Computed values

crystal	symmetry	case	theory	calculated band gap [eV]
FeRh₃Ni₃	I4mm	constrained to the FeCo₃Ni₃ lattice	PBEsol	0.00